DFT results

hexagonal AlFe3Sc2 (P63/mmc), (10-10) face, 8.6-Å-thick slab by r²SCAN (remark: doubtful) -> WF 3.54 eV
tetragonal GeSe2 (I-42d), Sn_Se, site fraction 1/32 by r2SCANh -> calculated maximum gap around the Fermi energy 1.994 eV, calculated energy of the lowest unoccupied state relative to the highest occupied state 1.994 eV [measured: undoped GeSe2 (amorphous): optical gap = 2.24 eV (298 K, approximate)]
VNi2Zn (P4/mmm), (110) surface, 7.2 Å film by DFT-LDA -> WF 4.85 eV
Ba5SrTiO8 (Immm) by rigid-ion Morse (force field) -> bulk elastic modulus 61 GPa
CdHgS2 (Pmc21), (010) surface, 7.2 Å film by WC -> conduction band minimum below the vacuum level 4.76 eV
tetragonal Ir2MnHf3 (P4/mmm) by r²SCAN -> formation enthalpy -0.72 eV/atom
tetragonal Ga8RhSc2 (P4/mmm), Va_Sc (q = 0), 33-atom supercell, referenced to the pure elements by PET-OMAD-S (machine-learned potential) -> formation energy E_f 2.51 eV
monoclinic BaN6 (P21/m), (010) face, 10.8-Å-thick slab by rev-vdW-DF2 (remark: doubtful: it includes the strain energy of another functional's geometry) -> surface formation energy 0.42 J m⁻²
chalcopyrite MgSiAs2 (I-42d), Se_Si, site fraction 1/8 by GGA-PBEsol -> substitution energy E_sub 1.91 eV
trigonal Al5GaP2As4 (P3m1), Ga_Al (q = 0) (site 4 of 5), 48 atoms per supercell by r²SCAN -> average outward movement of the atoms coordinating the defect site 0.002 Å, largest displacement of a host atom 0.006 Å
Y2MnZrS6 (R3), neutral S interstitial, 30-atom cell by r²SCAN -> net spin magnetization integrated over the cell 15 μB, largest on-site spin moment 4.418 μB
BeCd2SeTe2 (Imm2), (010) surface, 8.5 Å film by HSE -> calculated band-gap energy 2.02 eV
monoclinic Ga2Sc5N7 (C2/m) by DFT-LDA -> CBM effective mass 0.39 m_0
zinc-blende AlN, Au_Al, site fraction 1/16 by MACE-MPA-0 (machine-learned potential) -> substitution energy E_sub 6.80 eV
chalcopyrite GaCuTe2, Cr_Ga, site fraction 1/10 by HSEsol -> net spin magnetization integrated over the cell 3 μB, largest on-site spin moment 3.714 μB
rhombohedral AgMgCl3 (R-3), (11-20) face, 6.5-Å-thick slab by HISS (remark: doubtful: it includes the strain energy of another functional's geometry) -> surface formation energy 0.21 J m⁻²